Relaxed structures from a DFT study of Fe on Ga's site near the interface of amorphous Al2O3 on amorphous InGa3Zn2O8

They can include metastable forms and reference structures, such as a clean host or a free molecule. Learned potentials proposed many of the starting structures, and made any amorphous part.

A periodic cell (Al52FeGa29In10O158Zn20, charge +2, net moment 3 μB), relaxed in HSE06:
270
Lattice="11 0 0 0 11 0 0 0 25.3497" pbc="T T T"
Ga 8.393 3.86 0.209
O 7.876 9.332 0.235
O 0.359 9.888 0.294
In 2.61 3.859 0.391
Zn 7.382 0.26 0.507
Zn 3.681 0.615 0.697
O 5.669 7.127 0.67
Ga 9.638 9.078 0.889
Ga 5.599 5.199 0.98
O 8.988 5.444 1.002
Ga 3.505 7.294 1.042
O 3.743 5.421 1.134
O 5.871 3.161 1.204
In 0.014 6.171 1.156
O 1.574 7.687 1.199
O 9.127 2.749 1.479
Zn 0.055 2.862 1.625
O 3.064 2.257 1.673
O 0.477 0.976 1.768
O 3.355 10.046 1.759
Zn 1.504 9.631 1.929
O 6.324 0.329 2.136
O 9.084 10.47 2.128
O 0.769 4.506 2.28
O 9.901 7.744 2.26
Ga 6.034 2.051 2.63
Zn 8.335 6.326 2.634
O 5.997 5.449 2.849
O 4.02 7.747 2.825
Ga 10.377 0.325 3.104
Zn 8.815 3.376 3.207
O 7.296 7.876 3.168
In 7.363 9.918 3.294
Ga 2.794 1.924 3.44
Ga 5.663 7.194 3.493
Ga 3.9 9.804 3.478
O 0.436 9.791 3.638
O 7.281 2.382 3.947
O 4.634 2.468 3.887
Zn 4.723 4.491 3.889
O 1.003 6.779 3.938
Ga 10.7 8.055 3.904
Ga 1.214 4.871 4.01
O 8.827 5.056 4.053
O 2.873 0.273 4.159
O 9.917 1.72 4.248
O 5.531 9.739 4.322
Zn 2.865 7.106 4.42
O 1.668 2.909 4.475
O 3.06 5.151 4.577
O 8.525 10.55 4.939
O 3.168 8.866 5.096
Ga 8.176 1.351 5.237
Zn 1.706 10.135 5.211
O 5.228 7.137 5.353
O 9.854 7.914 5.492
Ga 5.371 2.342 5.627
Zn 10.732 2.801 5.672
O 5.882 4.167 5.684
O 0.376 4.678 5.7
In 7.89 4.714 5.824
Ga 4.953 8.95 5.938
O 6.529 1.063 6.186
O 8.702 2.753 6.441
In 2.334 3.836 6.374
Zn 10.576 6.298 6.486
Zn 4.876 5.674 6.598
In 8.749 9.262 6.558
O 3.894 2.38 6.737
O 0.76 10.145 6.836
O 6.75 8.924 7.06
O 8.835 5.796 7.22
O 4.553 10.244 7.224
O 0.92 2.459 7.283
O 3.299 5.158 7.53
O 1.001 7.166 7.477
Zn 1.493 0.646 7.66
Ga 6.334 10.77 7.703
O 8.321 0.115 7.979
Ga 0.548 8.781 8.064
O 5.994 5.805 8.166
In 7.944 2.266 8.395
Zn 2.581 6.649 8.435
O 9.694 8.944 8.433
Ga 4.256 1.91 8.463
O 3.98 8.018 8.691
O 5.984 1.38 8.753
In 6.066 7.789 8.826
O 3.024 0.573 8.894
Ga 0.219 2.668 9.018
Zn 8.633 5.305 9.051
Ga 3.971 9.829 9.116
O 0.028 0.811 9.241
O 9.604 3.402 9.229
O 5.863 9.898 9.534
Ga 5.602 4.692 9.565
Ga 9.414 10.882 9.557
O 4.3 3.343 9.655
O 7.242 3.877 9.671
O 1.055 9.173 9.776
O 1.467 3.714 9.868
O 10.092 6.333 10.018
O 7.652 7.216 9.993
Ga 9.317 7.967 10.004
Zn 1.602 0.075 10.432
O 8.248 1.19 10.39
O 2.124 6.524 10.426
Zn 6.408 0.453 10.636
Ga 2.932 3.179 10.893
O 5.3 5.977 10.904
O 3.23 9.736 10.932
In 0.425 5.18 10.981
O 9.335 9.565 10.955
Ga 1.956 8.334 11.2
In 8.648 3.021 11.347
O 2.616 1.54 11.508
Ga 3.596 6.104 11.529
Zn 7.11 6.448 11.748
O 10.561 3.426 11.917
O 0.273 0.283 11.96
O 5.488 0.853 12.242
O 3.277 4.42 12.187
O 8.067 4.843 12.235
Ga 10.396 9.809 12.48
Zn 4.06 10.548 12.544
O 2.963 7.434 12.612
O 0.537 8.32 12.57
Ga 1.54 1.164 12.945
O 7.475 7.989 12.902
O 0.524 5.474 13.05
O 4.991 8.753 13.138
O 8.221 1.77 13.45
Al 10.92 3.892 13.603
Ga 6.339 1.626 13.677
O 6.212 3.53 13.684
Zn 4.461 4.321 13.74
O 2.471 10.796 13.703
Al 0.72 7.002 13.825
Al 7.77 4.39 13.901
Fe 6.48 8.916 13.872
O 1.039 2.538 13.981
O 9.786 10.235 14.196
Al 3.611 7.557 14.26
O 9.413 4.005 14.543
O 4.665 6.154 14.478
O 6.538 10.543 14.462
Ga 9.225 0.983 14.795
O 7.484 5.789 14.948
O 2.089 6.654 14.921
O 10.326 7.351 14.864
O 3.463 9.011 15.247
O 3.372 3.768 15.337
O 6.237 8.028 15.324
O 5.521 1.681 15.411
Al 2.315 10.393 15.432
Al 10.152 9.051 15.495
Al 8.862 6.662 15.729
Al 1.218 2.425 15.801
O 0.682 4.218 15.761
Al 2.249 5.101 15.767
Al 5.794 6.238 15.842
O 2.297 1.069 16.023
O 10.43 1.926 15.961
O 0.719 9.669 16.035
Al 6.351 0.333 16.223
O 8.156 0.449 16.201
O 8.673 8.417 16.245
Al 4.733 3.067 16.282
Al 9.866 3.727 16.349
O 5.761 4.512 16.589
O 8.171 3.117 16.877
O 9.193 5.368 16.905
Al 4.206 9.059 16.867
O 5.768 9.837 16.928
Al 7.039 8.522 16.951
O 4.34 7.333 17.122
O 6.976 6.639 17.249
Al 7.423 4.692 17.274
O 2.947 10.185 17.365
O 2.535 5.267 17.49
Al 8.194 1.534 17.612
O 4.233 2.242 17.731
O 1.549 2.619 17.736
Al 1.172 9.603 17.82
Al 2.743 1.105 17.875
O 6.544 1.084 17.973
Al 2.989 6.84 18.15
O 10.396 3.543 18.215
O 1.613 7.936 18.202
Al 1.279 4.338 18.42
O 10.478 9.171 18.465
O 1.073 0.265 18.559
O 9.489 0.945 18.632
Al 0.045 1.869 18.582
O 0.29 5.771 18.694
O 7.197 8.634 18.689
O 7.654 4.858 19.047
Al 9.616 5.113 18.99
Al 5.238 1.642 19.137
Al 7.451 6.872 19.055
Al 10.923 7.488 19.075
O 9.182 6.887 19.218
Al 9.595 10.338 19.462
O 3.52 0.884 19.571
O 4.753 9.234 19.603
O 3.58 6.692 19.787
Al 6.473 9.8 19.828
O 2.055 4.212 20.081
O 6.11 6.446 20.149
O 6.136 2.881 20.167
O 0.638 1.916 20.261
O 5.834 0.432 20.44
O 8.121 10.301 20.359
Al 1.132 0.165 20.485
Al 6.293 4.668 20.524
Al 4.944 7.741 20.622
O 2.211 9.725 20.578
Al 3.879 10.45 20.595
O 9.949 4.694 20.696
O 0.343 7.481 20.791
Al 3.078 5.443 20.882
O 10.58 10.414 20.879
Al 1.495 3.001 21.267
O 4.53 4.571 21.394
O 6.425 8.761 21.388
Al 6.751 1.691 21.495
Al 0.21 5.785 21.587
Al 1.861 8.148 21.584
O 8.421 2.345 21.926
O 3.72 8.175 21.896
O 7.344 4.862 22.023
O 1.962 6.217 21.985
Al 7.819 9.655 21.984
Al 9.005 4.182 22.097
O 2.874 2.426 22.246
O 1.197 0.439 22.282
O 0.602 3.963 22.391
O 4.074 10.916 22.41
Al 4.318 3.352 22.646
Al 10.808 10.229 22.648
O 7.147 0.126 22.784
O 5.776 2.398 22.83
O 9.934 5.935 22.848
O 9.271 9.062 22.781
Al 2.672 0.809 23.041
O 1 8.869 23.077
O 5.167 6.403 23.336
Al 6.715 5.741 23.429
Al 8.828 1.703 23.539
Al 9.404 7.439 23.542
Al 4.324 7.877 23.5
Al 5.501 10.788 23.475
O 10.144 0.541 23.913
O 9.42 3.546 23.892
O 7.713 7.11 23.976
Al 0.187 3.938 24.053
O 5.537 9.109 24.066
O 4.189 3.447 24.408
O 2.271 0.507 24.695
Al 5.83 2.575 24.741
O 3.038 7.997 24.678
O 7.629 1.94 24.831
O 6.747 4.557 24.804
Al 1.218 8.397 24.805
O 5.277 0.805 24.908
O 1.048 5.133 24.98
O 10.418 7.707 24.969
Al 6.696 8.148 25.025
O 0.717 2.579 25.059
Al 0.571 0.732 25.246

A periodic cell (Al52FeGa29In10O158Zn20, charge +1, net moment 4 μB), relaxed in HSE06:
270
Lattice="11 0 0 0 11 0 0 0 25.3497" pbc="T T T"
Ga 8.4 3.852 0.209
O 7.878 9.327 0.236
O 0.36 9.886 0.3
In 2.612 3.852 0.386
Zn 7.373 0.251 0.509
Zn 3.683 0.607 0.697
O 5.684 7.126 0.686
Ga 9.638 9.076 0.891
Ga 5.603 5.197 0.981
O 8.99 5.439 1.006
Ga 3.503 7.29 1.046
O 3.746 5.419 1.125
O 5.867 3.154 1.206
In 0.013 6.168 1.155
O 1.572 7.684 1.2
O 9.13 2.745 1.484
Zn 0.058 2.858 1.626
O 3.061 2.251 1.671
O 0.473 0.972 1.771
O 3.352 10.04 1.762
Zn 1.5 9.629 1.936
O 6.318 0.321 2.14
O 9.08 10.467 2.131
O 0.766 4.504 2.279
O 9.899 7.741 2.26
Ga 6.032 2.045 2.633
Zn 8.334 6.319 2.639
O 4.014 7.739 2.826
O 5.992 5.442 2.851
Ga 10.371 0.323 3.11
Zn 8.816 3.368 3.214
O 7.296 7.868 3.173
In 7.359 9.911 3.298
Ga 2.791 1.921 3.439
Ga 5.659 7.19 3.494
Ga 3.896 9.796 3.483
O 0.43 9.787 3.641
O 7.281 2.375 3.944
O 4.629 2.462 3.886
Zn 4.72 4.487 3.897
O 0.998 6.777 3.934
Ga 10.694 8.05 3.91
Ga 1.207 4.866 4.011
O 8.813 5.049 4.059
O 2.868 0.268 4.157
O 9.912 1.716 4.254
O 5.527 9.719 4.32
Zn 2.859 7.098 4.431
O 1.661 2.903 4.471
O 3.051 5.145 4.568
O 8.522 10.544 4.94
O 3.161 8.862 5.094
Ga 8.163 1.343 5.245
Zn 1.705 10.136 5.219
O 5.215 7.127 5.348
O 9.828 7.9 5.485
Ga 5.356 2.333 5.632
Zn 10.704 2.801 5.691
O 5.87 4.158 5.682
O 0.36 4.673 5.693
In 7.876 4.707 5.834
Ga 4.949 8.94 5.948
O 6.511 1.046 6.168
O 8.685 2.744 6.448
In 2.316 3.826 6.375
Zn 10.558 6.29 6.495
Zn 4.863 5.669 6.603
In 8.728 9.251 6.559
O 3.879 2.379 6.734
O 0.731 10.144 6.825
O 6.729 8.914 7.058
O 8.827 5.776 7.232
O 4.541 10.254 7.209
O 0.899 2.462 7.288
O 0.999 7.171 7.443
O 3.274 5.161 7.512
Zn 1.454 0.642 7.67
Ga 6.32 10.767 7.705
O 8.304 0.114 7.977
Ga 0.522 8.773 8.051
O 5.975 5.798 8.166
In 7.933 2.274 8.421
Zn 2.562 6.646 8.435
O 9.671 8.926 8.419
Ga 4.237 1.909 8.465
O 3.968 8.021 8.64
O 5.968 1.382 8.74
In 6.045 7.778 8.849
O 3.004 0.57 8.876
Ga 0.204 2.676 9.034
Zn 8.607 5.312 9.081
Ga 3.949 9.826 9.101
O 0.007 0.815 9.235
O 9.588 3.405 9.243
O 5.845 9.895 9.522
O 4.279 3.348 9.643
Ga 5.588 4.693 9.579
Ga 9.394 10.888 9.56
O 7.222 3.875 9.681
O 1.024 9.169 9.757
O 1.455 3.732 9.861
O 10.102 6.346 10.001
O 7.65 7.181 9.974
Ga 9.299 7.967 10.01
Zn 1.585 0.066 10.432
O 8.228 1.191 10.389
O 2.121 6.522 10.409
Zn 6.379 0.455 10.637
Ga 2.917 3.186 10.892
O 5.277 6.001 10.892
O 9.316 9.571 10.941
O 3.196 9.729 10.9
In 0.408 5.188 10.992
Ga 1.929 8.331 11.184
In 8.64 2.994 11.408
O 2.572 1.544 11.474
Ga 3.576 6.103 11.546
Zn 7.092 6.467 11.784
O 10.563 3.438 11.928
O 0.245 0.289 11.952
O 5.443 0.867 12.215
O 3.291 4.41 12.188
O 8.058 4.843 12.238
O 0.512 8.329 12.543
Ga 10.372 9.811 12.478
Zn 4.073 10.48 12.549
O 2.866 7.398 12.628
Ga 1.53 1.161 12.932
O 7.496 7.992 12.873
O 0.551 5.485 13.052
O 4.936 8.725 13.056
O 8.241 1.776 13.425
Al 10.945 3.909 13.617
Ga 6.332 1.558 13.691
O 6.228 3.493 13.672
O 2.455 10.793 13.685
Zn 4.489 4.309 13.751
Al 0.799 7.023 13.813
Fe 6.479 8.978 13.815
Al 7.77 4.375 13.908
O 1.058 2.543 13.972
Al 3.723 7.618 14.188
O 9.786 10.242 14.198
O 4.698 6.15 14.438
O 6.514 10.661 14.446
O 9.427 4.005 14.54
Ga 9.236 1 14.791
O 10.369 7.356 14.848
O 2.14 6.682 14.937
O 7.515 5.768 14.97
O 3.484 9.037 15.222
O 3.371 3.776 15.349
O 5.518 1.721 15.445
O 6.21 8.01 15.406
Al 2.325 10.395 15.42
Al 10.162 9.046 15.485
O 0.7 4.233 15.744
Al 8.899 6.663 15.714
Al 1.251 2.443 15.791
Al 2.271 5.133 15.767
Al 5.83 6.277 15.821
O 2.313 1.071 16.018
O 10.454 1.94 15.96
O 0.725 9.675 16.03
Al 6.36 0.349 16.205
O 8.174 0.477 16.202
O 8.694 8.405 16.249
Al 4.739 3.091 16.301
Al 9.886 3.741 16.345
O 5.765 4.532 16.587
Al 4.243 9.064 16.824
O 8.192 3.145 16.878
O 9.238 5.386 16.915
Al 7.028 8.502 16.929
O 5.784 9.879 16.962
O 4.327 7.356 17.157
Al 7.432 4.723 17.269
O 7.005 6.599 17.291
O 2.959 10.175 17.358
O 2.529 5.28 17.499
Al 8.204 1.56 17.607
O 1.566 2.621 17.731
O 4.233 2.262 17.751
Al 1.181 9.603 17.808
Al 2.76 1.1 17.865
O 6.563 1.117 17.985
O 10.424 3.553 18.217
Al 2.984 6.858 18.156
O 1.598 7.941 18.226
Al 1.29 4.34 18.425
O 10.48 9.18 18.469
O 1.085 0.263 18.558
O 9.5 0.963 18.631
Al 0.063 1.872 18.567
O 7.197 8.629 18.681
O 0.309 5.772 18.753
Al 9.625 5.114 18.992
Al 5.248 1.649 19.133
O 7.673 4.838 19.063
Al 7.462 6.875 19.054
Al 10.925 7.499 19.089
O 9.191 6.887 19.244
Al 9.6 10.354 19.452
O 3.527 0.881 19.573
O 4.76 9.236 19.623
O 3.581 6.695 19.796
Al 6.479 9.799 19.812
O 2.078 4.197 20.084
O 6.132 2.884 20.183
O 6.124 6.446 20.161
O 0.649 1.914 20.255
O 5.842 0.432 20.446
O 8.127 10.306 20.351
Al 1.141 0.165 20.477
Al 6.318 4.67 20.514
Al 4.949 7.739 20.617
O 2.221 9.727 20.596
Al 3.889 10.454 20.595
O 9.952 4.685 20.704
O 0.337 7.499 20.813
Al 3.087 5.438 20.882
O 10.582 10.423 20.877
Al 1.507 2.993 21.265
O 4.541 4.58 21.411
O 6.437 8.763 21.392
Al 6.753 1.694 21.488
Al 0.21 5.787 21.574
Al 1.87 8.145 21.587
O 8.423 2.338 21.927
O 3.728 8.159 21.906
O 7.352 4.855 22.032
O 1.961 6.21 21.979
Al 7.831 9.655 21.972
Al 9.011 4.169 22.099
O 2.886 2.418 22.248
O 1.2 0.442 22.282
O 0.612 3.95 22.392
O 4.084 10.911 22.418
Al 4.328 3.346 22.643
Al 10.817 10.228 22.641
O 7.17 0.124 22.796
O 5.783 2.386 22.837
O 9.28 9.059 22.777
O 9.949 5.929 22.856
Al 2.678 0.802 23.04
O 1.011 8.873 23.084
Al 6.723 5.734 23.433
O 5.176 6.4 23.377
Al 8.816 1.68 23.535
Al 9.413 7.436 23.537
Al 4.33 7.875 23.507
Al 5.516 10.784 23.473
O 10.146 0.534 23.915
O 9.422 3.537 23.894
Al 0.188 3.935 24.049
O 7.724 7.103 23.978
O 5.544 9.106 24.072
O 4.194 3.438 24.408
O 2.273 0.503 24.695
Al 5.833 2.568 24.745
O 3.043 7.998 24.686
O 7.631 1.935 24.839
O 6.753 4.55 24.811
Al 1.22 8.398 24.808
O 5.285 0.795 24.913
O 1.049 5.127 24.982
O 10.421 7.706 24.97
Al 6.701 8.138 25.024
O 0.718 2.575 25.061
Al 0.571 0.729 25.245

A periodic cell (Al52FeGa29In10O158Zn20, net moment 5 μB), relaxed in HSE06:
270
Lattice="11 0 0 0 11 0 0 0 25.3497" pbc="T T T"
Ga 8.367 3.939 0.222
O 7.862 9.361 0.219
O 0.271 9.898 0.273
In 2.527 3.897 0.402
Zn 7.532 0.303 0.699
Zn 3.582 0.682 0.668
O 5.608 7.193 0.706
Ga 5.538 5.24 0.944
Ga 9.578 9.081 0.923
Ga 3.436 7.334 0.979
O 3.682 5.466 1.116
O 8.943 5.491 1.146
O 5.785 3.184 1.196
In 10.973 6.189 1.232
O 1.508 7.715 1.171
O 8.976 2.858 1.597
O 0.334 0.991 1.732
O 2.964 2.304 1.669
Zn 10.926 2.878 1.655
O 3.274 10.123 1.742
Zn 1.432 9.691 1.884
O 8.973 10.538 2.141
O 6.278 0.352 2.193
O 0.736 4.482 2.338
O 9.871 7.797 2.322
Ga 6.043 2.097 2.613
O 3.924 7.818 2.747
O 5.983 5.516 2.78
Zn 8.299 6.413 2.77
Ga 10.282 0.384 3.13
O 7.243 8.001 3.101
Zn 8.679 3.67 3.278
Ga 5.607 7.293 3.313
Ga 2.823 2.022 3.454
Ga 3.842 9.882 3.453
In 7.282 10.007 3.474
O 0.369 9.841 3.588
O 7.276 2.444 3.941
O 4.65 2.545 3.854
Zn 4.772 4.581 3.906
O 0.945 6.734 3.884
Ga 10.705 8.083 3.958
O 2.862 0.361 4.136
Ga 1.255 4.825 4.073
O 9.999 1.832 4.283
O 8.685 5.236 4.306
Zn 2.799 7.139 4.292
O 5.412 9.751 4.383
O 1.755 2.96 4.57
O 3.097 5.212 4.66
O 2.949 8.92 5.01
O 8.616 10.669 4.955
O 5.126 7.215 5.14
Zn 1.592 10.34 5.115
Ga 8.3 1.513 5.213
Ga 5.475 2.455 5.56
O 5.899 4.261 5.62
O 10.024 8.021 5.63
O 0.517 4.7 5.815
Zn 10.695 2.912 5.865
Ga 4.604 8.845 5.959
O 6.635 1.155 6.115
In 7.802 4.974 6.208
Zn 4.8 5.865 6.418
O 8.749 2.848 6.503
In 2.435 3.866 6.51
Zn 10.743 6.339 6.587
O 4.041 2.444 6.732
In 9.113 9.57 6.71
O 0.58 10.295 6.703
O 4.533 10.434 6.98
O 7.092 9.176 7.232
O 0.957 2.48 7.449
Ga 6.299 10.815 7.379
O 9.184 5.714 7.467
O 1.327 7.063 7.475
O 3.619 5.087 7.732
O 6.306 6.011 7.655
Zn 1.49 0.604 7.772
O 4.22 8.04 7.771
Ga 0.856 8.752 7.788
O 8.866 0.257 8.101
Ga 4.436 1.921 8.442
In 8.042 2.213 8.493
O 10.11 8.826 8.466
O 6.12 1.167 8.695
Zn 2.867 6.692 8.707
Ga 3.86 9.776 8.655
In 6.175 7.825 8.774
O 3.147 0.73 8.876
Ga 5.446 4.83 8.944
O 2.041 9.514 8.918
O 7.122 3.989 9.06
Ga 0.373 2.745 9.22
Zn 8.786 5.12 9.236
O 9.653 3.217 9.543
O 4.482 3.297 9.648
O 5.478 9.704 9.618
O 0.266 0.88 9.702
Ga 9.599 10.96 9.808
O 1.599 3.957 9.863
Ga 9.496 7.916 9.93
O 4.853 6.294 9.962
O 7.772 7.336 9.985
Zn 1.937 0.042 10.364
O 10.052 6.235 10.374
Zn 6.29 0.248 10.562
O 8.218 1.024 10.576
O 2.096 6.904 10.64
Ga 3.08 3.345 10.832
O 9.816 9.488 10.984
In 0.716 5.401 11.21
O 2.991 9.795 11.344
O 2.451 1.744 11.516
In 9.163 2.604 11.694
Zn 7.855 6.311 11.741
Ga 4.449 6.34 11.767
Ga 2.218 8.27 11.903
O 5.339 1.004 12.087
O 10.982 3.554 12.079
O 3.575 4.647 12.05
O 8.192 4.45 12.15
O 6.082 6.878 12.426
Zn 3.688 0.145 12.539
O 10.31 1.062 12.818
Ga 1.086 1.536 12.804
Ga 9.903 9.117 12.841
O 8.567 7.842 12.938
O 3.515 7.453 12.979
O 0.661 8.334 13.008
O 0.663 5.654 13.31
Ga 6.21 1.841 13.434
O 1.988 0.061 13.524
O 8.052 2.098 13.629
Fe 6.792 8.234 13.554
O 6.01 3.65 13.704
Al 0.151 4.067 13.846
Zn 4.136 4.125 13.786
Al 7.834 4.091 13.841
O 6.594 10.041 13.825
O 1.376 2.8 14.047
Al 0.727 7.07 14.292
O 9.728 10.027 14.434
Ga 9.462 0.945 14.582
O 9.54 4.032 14.604
O 7.51 5.614 14.802
Al 3.772 7.498 14.82
O 4.221 5.699 15.026
O 5.541 1.364 15.147
O 5.769 7.607 15.129
O 3.406 9.298 15.101
Al 2.047 10.475 15.157
O 2.121 6.815 15.28
O 10.353 7.29 15.341
Al 6.502 10.854 15.359
O 3.326 3.434 15.526
Al 5.892 5.795 15.643
Al 8.793 6.496 15.741
Al 1.514 2.519 15.823
O 8.102 0.376 15.93
O 10.573 1.915 15.877
O 0.855 4.3 15.888
Al 2.56 5.137 15.867
Al 9.98 9.004 15.937
O 0.71 9.661 16.039
O 2.334 0.961 16.053
O 8.29 8.223 16.077
Al 4.832 2.708 16.184
Al 9.87 3.574 16.385
O 5.864 4.134 16.5
O 5.773 9.803 16.541
Al 6.624 8.212 16.748
Al 4.108 9.348 16.747
O 9.057 5.191 16.94
O 8.171 2.884 16.966
O 4.106 7.643 17.039
O 6.759 6.374 17.187
Al 7.389 4.432 17.37
Al 8.061 1.224 17.488
O 2.653 5.306 17.613
O 2.953 10.201 17.64
O 4.398 1.952 17.675
O 1.638 2.576 17.773
Al 1.204 9.631 17.77
Al 2.773 1.031 17.915
O 10.275 9.131 18.107
O 10.424 3.486 18.198
Al 2.933 6.977 18.157
O 1.481 7.968 18.239
O 6.633 0.626 18.336
Al 1.277 4.345 18.341
O 9.465 0.836 18.488
Al 0.027 1.818 18.533
O 6.935 8.538 18.473
O 0.991 0.223 18.581
O 0.216 5.744 18.601
Al 7.343 6.839 18.94
Al 9.56 5.074 18.956
Al 10.841 7.45 18.96
O 7.606 4.789 19.091
O 9.089 6.877 19.085
Al 5.231 1.558 19.218
Al 9.558 10.266 19.341
Al 6.472 10.066 19.391
O 4.813 9.363 19.643
O 3.492 0.937 19.669
O 3.549 6.802 19.781
O 6.056 2.917 20.136
O 1.974 4.255 20.071
O 6.051 6.443 20.094
O 0.575 1.908 20.246
O 8.063 10.094 20.218
Al 1.084 0.161 20.473
Al 6.237 4.704 20.529
O 5.812 0.469 20.625
Al 4.999 7.84 20.628
O 2.193 9.748 20.591
O 9.875 4.71 20.679
O 0.277 7.507 20.679
Al 3.869 10.472 20.673
Al 3.031 5.5 20.825
O 10.537 10.336 20.769
Al 1.399 3.042 21.245
O 4.456 4.601 21.393
Al 6.666 1.822 21.483
Al 0.133 5.836 21.531
Al 1.818 8.156 21.53
O 6.345 8.605 21.586
O 1.889 6.258 21.926
O 3.683 8.21 21.877
Al 7.704 9.582 21.881
O 8.34 2.353 21.977
O 7.273 4.883 22.034
Al 8.96 4.224 22.147
O 1.098 0.41 22.268
O 2.772 2.452 22.254
O 0.502 3.988 22.394
O 4.004 10.937 22.477
Al 10.718 10.184 22.584
Al 4.221 3.386 22.658
O 9.188 9.064 22.709
O 7.197 0.106 22.842
O 5.709 2.45 22.845
O 9.87 6.041 22.764
Al 2.568 0.825 23.037
O 0.904 8.836 23.033
Al 6.652 5.776 23.44
O 5.086 6.408 23.423
Al 8.525 1.363 23.461
Al 9.328 7.482 23.54
Al 4.292 7.925 23.477
Al 5.466 10.817 23.512
O 10.028 0.48 23.865
O 9.322 3.78 23.942
O 7.658 7.119 24.026
Al 0.087 3.97 24.065
O 5.465 9.155 24.13
O 4.11 3.483 24.416
O 2.962 8.032 24.631
O 2.148 0.554 24.689
Al 5.765 2.589 24.767
O 6.695 4.594 24.829
Al 1.127 8.396 24.775
O 5.17 0.862 24.9
O 7.581 1.906 24.864
O 0.969 5.151 25.01
O 10.341 7.708 24.982
Al 6.65 8.196 25.049
O 0.559 2.595 25.065
Al 0.438 0.754 25.216
